Crystal & Symmetry & Functional & Remark & Calculated density [g/cm³] & measured \\
\hline
CsRb2OsO4 & I-4m2 & r²SCAN & - & 5.46 & - \\
NH$_{4}$PbI$_{3}$ & Pnma, no. 62 & r2SCAN+rVV10 & - & 4.79 & - \\
BaCaTaN$_{3}$ & Cmcm, no. 63 & r²SCAN & - & 6.68 & - \\
NaV$_{6}$O$_{11}$ & Cmc2$_{1}$, no. 36 & r2SCAN+U & - & 4.44 & - \\
K2PtS15 & Cc & r2SCAN+rVV10 & - & 2.80 & - \\
AuAsTeO6 & P-31c & r²SCAN & - & 6.99 & - \\
Pb$_{3}$SnTe$_{4}$ & Pmn2$_{1}$, no. 31 & r2SCAN+rVV10 & - & 6.55 & - \\
Hf2TiC2 & Pmmn & r²SCAN & - & 10.1 & - \\
Sr2PdAg3Sn4 & P-4m2 & r²SCAN & - & 7.17 & - \\
HfS$_{2}$ (hafnium disulfide) & P6$_{3}$/mmc, no. 194 & r2SCAN+rVV10 & elastically unstable & 5.47 & HfS2 (hexagonal, P-3m1): density 6.03 g/cm³ (theoretical density) \\
MnSn$_{2}$SbSe$_{5}$ & Cmc2$_{1}$, no. 36 & r2SCAN+rVV10 & - & 5.83 & - \\
Sc$_{3}$Rh$_{4}$Sb & R-3m, no. 166 & r²SCAN & elastically unstable & 8.38 & - \\